clean W(110) compared with amorphous SiO<sub>2</sub> with an OH density of 4.1 nm⁻², initial uptake of MoOCl4 after the inhibitor acetylacetone (enol) (100 Pa; a layer with a one-molecule gap in each cell wherever it stays), precursor supplied at 10 Pa by transition-state theory on rev-vdW-DF2//r2SCAN+rVV10 (no better than guessing on published processes) (remark: this method missed its lab check on sticking probabilities; first steps on ideal surfaces, not a film's selectivity; one patch of a glass that a learned potential made; the slab has a lower form; this approach missed its lab check on selectivity; uptake on W(110) may be too high) → log10 of the ratio of the uptake rate on W(110) to that on SiO<sub>2</sub> at 250 °C 2.3, log10 of the ratio of the uptake rate on W(110) to that on SiO<sub>2</sub> at 400 °C 2.9, log10 of the ratio of the uptake rate on W(110) to that on SiO<sub>2</sub> at 550 °C 3.2